First-principles data

Within hybrid DFT (HSE06), the Ru interstitial (Ru$_{i}$) in monoclinic HfO$_2$ [P2$_1$/c] (charge state +2, S = 1, approximately C$_i$ symmetry) (remark: the ground state is unsure) is found to have a net unpaired spin on all hafnium atoms combined of -0.01 electrons, a net unpaired spin on all oxygen atoms combined of 0.37 electrons and a net unpaired spin on all ruthenium atoms combined of 1.64 electrons.